Simulation summary

At the RPBE level, a single Ru adatom on the Cu(100) surface alloy with 25 at.% Ta in the outermost layer (remark: the same calculation in r2SCAN+rVV10 missed its lab check on metal adatoms; the adatom is metastable, as it's lower once it enters or rearranges the surface; the adatom is partly embedded, or the surface buckles under it; the added element's arrangement is assumed) shows an energy of adsorption from the free atom (negative for stable adsorption) of -6.151 eV.

At the r²SCAN+rVV10 level, a single Ru adatom on the Mo(110) surface alloy with 25 at.% Sb in the outermost layer (remark: this method missed its lab check on metal adatoms; the adatom is partly embedded, or the surface buckles under it; the added element's arrangement is assumed) shows an energy of adsorption from the free atom (negative for stable adsorption) of -5.203 eV.

At the RPBE level, a single Ag adatom on the Ru(0001) surface (remark: the same calculation in r2SCAN+rVV10 missed its lab check on metal adatoms) shows an energy of adsorption from the free atom (negative for stable adsorption) of -2.142 eV.

According to DFT (PBEsol), a single Cu adatom on W(110) covered by one pseudomorphic Ag layer (remark: the same calculation in r2SCAN+rVV10 missed its lab check on metal adatoms; the clean slab's structure differs between functionals; the added element's arrangement is assumed) has an energy of adsorption from the free atom (negative for stable adsorption) of -3.074 eV.

At the RPBE level, a single Ir adatom on Co(0001) (remark: the same calculation in r2SCAN+rVV10 missed its lab check on metal adatoms) shows an energy of adsorption from the free atom (negative for stable adsorption) of -4.974 eV.

At the RPBE level, a single Co adatom on Ta(110) covered by one pseudomorphic Mo layer (remark: the same calculation in r2SCAN+rVV10 missed its lab check on metal adatoms; the added element's arrangement is assumed) shows an energy of adsorption from the free atom (negative for stable adsorption) of -3.728 eV.

At the RPBE level, an individual Ir ad-atom on Ir(111) whose topmost layer has one in four atoms replaced by Pt (remark: the same calculation in r2SCAN+rVV10 missed its lab check on metal adatoms; the added element's arrangement is assumed) shows an energy of adsorption from the free atom (negative for stable adsorption) of -4.839 eV.

At the r²SCAN+rVV10 level, one aluminum atom adsorbed on the bare (001) face of β-phase Mo$_{2}$N (remark: this method missed its lab check on metal adatoms; the slab's magnetism may be an artefact) shows an energy of adsorption from the free atom (negative for stable adsorption) of -4.065 eV.